Task: estimate the N12 result for Sn6STe5 (space group P-3m1).
Answer: atomic volume 30 Å3/atom

Q: What does r2SCAN give for Sr2CaMg6Sb6 (space group P-31m)?
A: The density ρ is 4.054 g cm⁻³, the average nearest-neighbor distance is 2.955 angstrom, the lattice constant a is 8.148 angstrom, the c-axis length is 7.778 angstrom, the mean nearest-neighbour (NN) distance of calcium for a coordination number of 6 is 3.338 angstrom and the mean nearest-neighbour (NN) distance of strontium for a coordination number of 6 is 3.373 angstrom.